Computed values

Compound & Case & Functional & Remark & Result \\
\hline
F2 adsorbed on the β-Si3N4(0001) surface bearing 6.0 F and 6.0 NH groups per nm² & coverage 0.67 per nm², intact & rev-vdW-DF2//r2SCAN+rVV10 & not checked against measurements; at best metastable, as a reacted form is lower in r2SCAN+rVV10 & adsorption energy (negative if bound) -0.15 eV \\
CH3NHCHCH2 on Ru(0001) & - & rev-vdW-DF2 & this method missed its lab check & adsorption energy (negative if bound) -2.11 eV; formation energy (against CH4(g), NH3(g) and H2(g)) 1.50 eV \\
RuCpEt(CO)2 adsorbed on amorphous SiO2 with 4.1 F per nm² & coverage 0.69 per nm², intact & ωB97M-V//r2SCAN+rVV10 & not checked against measurements; one small patch, and a learned potential made the glass; the surface is metastable, as it has a lower form & adsorption energy (negative if bound) -0.86 eV \\
Sn(NMe2)4 adsorbed on fluorinated monoclinic HfO2(-111), with 18.3 F per nm² & coverage 0.76 per nm², intact & HSE06-D3//r2SCAN+rVV10 & not checked against measurements; the surface is metastable, as it has a lower form; a bond of the surface opens & adsorption energy (negative if bound) -2.62 eV \\
pyridine adsorbed on hydroxylated β-Ga2O3(010), with 5.8 terminal OH and 5.8 bridging OH per nm² & coverage 0.73 per nm², intact & HSE06-D3//r2SCAN+rVV10 & not checked against measurements & adsorption energy (negative if bound) -1.30 eV \\
SiH2(NHtBu)2 adsorbed on amorphous Al2O3 with 7.2 OH per nm² & coverage 0.45 per nm², intact & RPBE-D3//r2SCAN+rVV10 & not checked against measurements; one small patch, and a learned potential made the glass; the surface is metastable, as it has a lower form & adsorption energy (negative if bound) -1.23 eV \\
HNEt2 adsorbed on bare Si(100), with buckled dimers (p(2×2)) & coverage 0.85 per nm², intact & HSE06-D3//r2SCAN+rVV10 & the same calculation in r2SCAN+rVV10 missed its lab check & adsorption energy (negative if bound) -2.10 eV \\
MnCp2 adsorbed on bare Cu(111) & coverage 1.14 per nm², intact & vdW-DF2 & the same calculation in r2SCAN+rVV10 missed its lab check & adsorption energy (negative if bound) -0.51 eV \\
SiH2Cl2 adsorbed on bare hexagonal La2O3(0001) & coverage 0.83 per nm², intact & ωB97M-V//r2SCAN+rVV10 & not checked against measurements; at best metastable, as a reacted form is lower in r2SCAN+rVV10 & adsorption energy (negative if bound) -1.36 eV \\
iPrOH adsorbed on hydroxylated anatase TiO2(001), with 4.7 terminal OH per nm² & coverage 0.78 per nm², intact & r2SCAN+rVV10 & not checked against measurements; the real surface's reconstruction is left out & adsorption energy (negative if bound) -0.94 eV \\
Al(Me-amd)(CH3)2 adsorbed on Al/Ir-terminated IrAl(110) & Me-amd: N,N'-dimethylacetamidinate & RPBE//rev-vdW-DF2 & the same calculation in rev-vdW-DF2 missed its lab check & adsorption energy (negative if bound) -0.16 eV; formation energy (against Al(s), CH4(g), NH3(g) and H2(g)) 5.48 eV \\
Cu(acac)2 adsorbed on Al-terminated θ-CuAl2(001) precovered with 1.6 CH3CH(CH2)CH3 per nm² & 1.83 nm² cell, acac: acetylacetonate & RPBE//rev-vdW-DF2 & the same calculation in rev-vdW-DF2 missed its lab check on clean surfaces; a bond is so stretched that an adsorbate may be little more than its pieces; the layer rearranges into a lower form than its reference; a pose with a barely broken bond is lower; an adsorbed state may be short-lived; it may split as it lands & adsorption energy (negative if bound) -1.70 eV \\